HfCoBe (space group Pnma) was studied in r2SCAN, where its net moment equals 0.00 μB/atom.

Within r2SCAN, K2NaGaAs2 (space group Ibam) is found to have a net moment of 0.00 μB/atom.